First-principles data

A Ga atom (bonded to 4 O; 3.02 Å from the defect) at an O vacancy (charge +2; the missing O was bonded to 3 Ga; nearest metals Ga at 2.1 Å, Ga at 2.1 Å, Ga at 2.6 Å, Ga at 2.8 Å and Zn at 2.9 Å) in amorphous Ga-Zn oxide (Ga:Zn = 2:1) was studied in r2SCAN (remark: such values missed their lab check; a learned potential made the glass), where its ⁷¹Ga C_Q equals 5.6 MHz and its η (EFG) equals 0.38.
Vanadium at the aluminum position in rhombohedral perovskite lanthanum aluminium oxide (net spin 2 μB at charge 0 and 3 μB at charge -1) was studied in DD-r2SCAN, where its generalised configuration coordinate offset ΔQ between the 0 and -1 charge states equals 1.72 amu^½ Å and its largest shift in atomic position between the relaxed 0 and -1 charge states equals 0.07 Å.
Within HSE06 ΔSCF on r2SCAN geometries, an O atom (neighbours Zn at 1.97 Å (which has 4 O), In at 2.07 Å (5 O), Zn at 2.08 Å (5 O)) in amorphous In-Zn-O with In:Zn = 1:5 (defect-free, quenched sample 6) (remark: not checked against measurements; a learned potential made the glass) is found to have a ΔBE(O 1s) relative to the O mean in the defect-free film of -0.51 eV.
An ordered alloy with Zr on 1 of 16 Cu sites in Cu in Fm-3m (neutral Cu15Zr cell of symmetry Fmmm, in tension along [110], other stresses relaxed) was studied in r2SCAN, where its Cauchy stress at 7.5% tensile strain equals 3.36 GPa and its Cauchy stress at 10% tensile strain equals 1.59 GPa.
Within HSE06, Nb on Zr's site next to interstitial O in monoclinic ZrO2 in P21/c (charge 0, spin 1/2, about C1 symmetry, nucleus: Zr with 8 O at 2.07 to 2.36 Å, 2.12 Å from the atom with the most spin) (remark: this charge is never the stable one; the isotropic part is numerically unsure by about 3 MHz; the isotropic part lacks core polarization) is found to have a smallest-magnitude principal value of the ⁹¹Zr hyperfine tensor of 16.5 MHz, a zirconium-91 principal hyperfine coupling (intermediate in magnitude) of 17.0 MHz and a largest-magnitude principal value of the ⁹¹Zr hyperfine tensor of 17.9 MHz.
Silver at the germanium position in tetragonal germanium(IV) oxide (charge -1, spin 1, about D2h symmetry, nucleus: O with 2 Ge at 1.82 to 1.84 Å and 1 Ag at 2.06 Å, 2.06 Å from the atom with the most spin, mean of 4 alike) was studied in HSE06, where its local p-channel spin population (PAW-sphere projection) equals 0.148 electrons.
An ordered monolayer of the sulfonic acid C10H5F17O3S (R-SO3H → RSO3* + H*, R = 1H,1H,2H,2H-perfluorodecyl, H* on a surface anion) on clean monoclinic HfO$_{2}$(001) (3.79 molecules per nm², 1 per cell) was studied in BEEF-vdW on rev-vdW-DF2 geometries (remark: not checked against measurements; the surface may rebuild to a lower form), where its grafting energy per molecule from the vapour onto the ungrafted surface (favourable when negative) equals -3.10 eV.
The ligand transfer F* + Htfac → tfac* + HF (tfac = trifluoroacetylacetonate), which hands tfac to a top Ga atom (originally bonded to 3 F and 2 O) on fluorinated β-Ga$_{2}$O$_{3}$(010) with 11.6 F/nm² (1.37 nm² cell) was studied in ωB97M-V//r2SCAN+rVV10 (remark: not checked against measurements; the surface is metastable, as it has a lower form), where its E$_{ads}$ before reaction (negative = bound) equals -1.80 eV, its reaction energy ΔE = E(separated products) − E(separated reactants) equals -0.78 eV and its overall reaction energy for the lowest-energy surface structure found, separated reactants to separated products equals -0.93 eV.
Within DD-PBE0 on HSE06 geometries, F on O's site next to Hf on Si's site in alpha-quartz SiO2 in P3221 (charge 0, spin 1/2, about C1 symmetry, nucleus: O with 2 Si at 1.61 to 1.62 Å, 1.61 Å from the atom with the most spin) (remark: this charge is never the stable one) is found to have an isotropic hyperfine parameter a for ¹⁷O of -27.9 MHz, an axial component of the ¹⁷O hyperfine tensor, (A∥ − A$_{iso}$)/2 of -5.08 MHz, a ¹⁷O nuclear quadrupole coupling e²Qq/h of -5.61 MHz and a spin-up minus spin-down electron count in the atom's Voronoi cell of 0.029 electrons.
Within HSE06, the silicon–germanium complex (Si$_{\mathrm{N}}$–Ge$_{\mathrm{Si}}$) in beta-trisilicon tetranitride (charge +2, spin 1/2, on the N site with 3 Si at a mean 1.74 Å, about Cs symmetry, nucleus: N with 3 Si at 1.72 to 1.74 Å, 3.99 Å from the atom with the most spin, mean of 2 alike) is found to have a local p-channel spin population (PAW-sphere projection) of 0.007 electrons.
Within HSE06, the gold interstitial in wurtzite gallium mononitride in #186 (charge 0, spin 1/2, about C1 symmetry, nucleus: N with 4 Ga at 1.93 to 1.98 Å, 3.08 Å from the atom with the most spin) is found to have a principal component of A(¹⁴N) with the smallest absolute value of 23.9 MHz, a nitrogen-14 hyperfine interaction tensor eigenvalue with the middle absolute value of 23.9 MHz, a ¹⁴N HFC tensor principal value of greatest magnitude of 31.2 MHz and a core spin-polarisation contribution to the ¹⁴N Fermi contact term of -1.91 MHz.
A Cl atom (in Cl2Hf; bonded to Hf, and to Ta of the surface; one of 2 alike) of reacted HfCl4 (split into Cl2Hf (on Ta) and 2 × Cl (on Ta)) on bare θ-TaN(0001), ending in Ta (coverage 1.12 per nm²) was studied in RPBE ΔSCF on r2SCAN+rVV10 geometries (remark: its lab check passed, but had no case like this; the surface is metastable, as it has a lower form; other products may be lower), where its Cl 2p3/2 core-level binding energy relative to E$_{F}$ (calibrated against one experimental peak) equals 199.11 eV.
Within r2SCAN, an unsupported (0001) film with a thickness of 2.4 nm, made of TaSi$_{2}$ (tantalum disilicide) in #180 (11 atomic layers) is found to have a relaxed interlayer distance between layers 1 and 2 from the top of 2.208 Å, a relaxed interlayer distance between layers 2 and 3 from the top of 2.192 Å and a relaxed interlayer distance between layers 3 and 4 from the top of 2.189 Å.
gaseous Co(EtCp)(SiH3) was studied in ωB97X-D3(BJ), where its dipole moment μ equals 3.12 D.
A C atom (bonded to 3 H and O; C-O 1.47 Å; one of 2 alike) of intact adsorbed SiPh(OMe)3 on am-Al$_{2}$O$_{3}$ with a surface OH concentration of 7.2 per nm² (coverage 0.45 per nm²) was studied in PBEsol ΔSCF on r2SCAN+rVV10 geometries (remark: not checked against measurements; one small patch, and a learned potential made the glass; the surface is metastable, as it has a lower form), where its C 1s CLS relative to the C bound to 3 H and O in gas-phase phenyltrimethoxysilane equals -0.08 eV.
Within CCSD(T)//ωB97X-D3(BJ), the gas-phase ligand exchange NbBr5 + SiH(CH3)3 → NbHBr4 + SiBr(CH3)3 (remark: not checked against measurements) is found to have a reaction enthalpy ΔH$_{r}$ (298 K) of -13.2 kJ/mol.